Simulation summary

| compound | symmetry | case | method | remark | result |
|---|---|---|---|---|---|
| 4H-carborundum | - | Fᵢ–Oᵢ pair, charge-state-specific ground-state geometry | DFT-r2SCAN | not checked against measurements | (+/-) level relative to the valence band maximum 0.64 eV; pressure coefficient of the (+1/-1) charge transition level with respect to the valence band edge -1 meV/GPa; pressure coefficient of the energy separation from the (+1/-1) level up to the CBM 3 meV/GPa |
| polar orthorhombic hafnium(IV) oxide | Pca2₁ | W_Hf, charge-state-specific ground-state geometry | DFT-r2SCAN | not checked against measurements | (+/0) level relative to the valence band maximum 2.74 eV; pressure coefficient of the (+1/0) charge transition level with respect to the valence band edge 12 meV/GPa; pressure coefficient of the energy separation from the (+1/0) level up to the CBM -1 meV/GPa |
| BN | F-43m | O on N's site next to O on N's site, in its lowest form at each charge | DFT-HSE06 | the pair may not be bound; not checked against measurements | (2+/0) level relative to the valence band maximum 4.06 eV; pressure coefficient of the (+2/0) charge transition level with respect to the valence band edge 8 meV/GPa; pressure coefficient of the energy separation from the (+2/0) level up to the CBM -5 meV/GPa |